formula & space group & functional & bulk resistivity at room temperature [μΩ-cm] \\
\hline
CaPdAlGe & No. 160 & r²SCAN & 38 \\